First-principles data

crystal, symmetry, case, theory, remark, E_vac − E_F [eV]
TiWB2, Pmc21, "(010) face, 4.5 Å thin film", r²SCAN+SOC, -, 4.5
Bi2SbTe, R-3m, "(11-20) face, 11.5 Å thin film", DFT (PBEsol), doubtful, 4.3
Ca4PdIn, C2/c, "(100) face, 8.5 Å thin film", HSE06 hybrid DFT, -, 2.5
CoNi2, -, "(001) film, about 10 Å thick", DFT (PBEsol), -, 4.9
MgPtPd4, Cmmm, "(010) face, 17.4 Å thin film", r2SCAN meta-GGA, -, 4.9
PdNi, C2/m, "(001) face, 13.0 Å thin film", WC, -, 4.9
Ti2TaRu6Al3, P-3m1, "(10-10) face, 11.1 Å thin film", vdW-DF2, -, 4.5
Ru2CoNi2Al5, P4/mmm, "(110) surface, 4.2 Å film", PBEsol+SOC, doubtful, 4.8
Ti2NbRu6Al3, P-3m1, "(10-10) surface, 3.7 Å film", rev-vdW-DF2, -, 4.4
Ti2PtAl3, P63/mmc, "(10-10) surface, 4.5 Å film", HSE06 hybrid DFT, doubtful, 4.1
RuNi3Al4, P4/mmm, "(110) face, 10.4 Å thin film", N12, -, 4.6
Hf2TaNi, P4/mmm, "(110) face, 6.6 Å thin film", r2SCAN meta-GGA, -, 4.1
Hf3Zn2, P4/mmm, "(101) face, 12.7 Å thin film", DFT (PBEsol), -, 4.1
Zr4Zn2S, C2/m, "(100) face, 8.9 Å thin film", HSE06 hybrid DFT, -, 3.6
Ta2W, -, "(001)-oriented film, ≈10 Å thick, Ta → V substitution at the outermost Ta sites", HSEsol, doubtful, 3.5
VPt4Pd2, C2/m, "(001) face, 12.2 Å thin film", r²SCAN+SOC, -, 5.2
Mg4Au3Ga, P4/mmm, "(110) face, 6.9 Å thin film", DFT-LDA, -, 4.3
TiPt7, I4/mmm, "(100) surface, 9.7 Å film", DFT (PBEsol), -, 5.4
FeCo4Ni, P3m1, "(11-20) surface, 3.7 Å film", HSE12, "doubtful: the run may have ended in a false, metastable or unconverged electronic or spin state", 4.0
ordered NbW0.8Mo0.2, P4/mmm, "(101) face, 9.4 Å thin film", HISS, -, 3.9
Mg3In2Ga, -, "(010)-oriented film, ~14 Å thick ({110} of the parent tetragonal lattice), outermost Ga replaced by Ge", HSE06 hybrid DFT, doubtful, 3.8
Ca2In2Bi3, C2/m, "(100) face, 8.1 Å thin film", r²SCAN+D3(BJ)+SOC, -, 3.8
VNiGa, P-6m2, "(11-20) face, 4.1 Å thin film", HSE06 hybrid DFT, -, 4.7
ZrCoSi3, Cmmm, "(100) face, 5.7 Å thin film", DFT (PBEsol), -, 4.7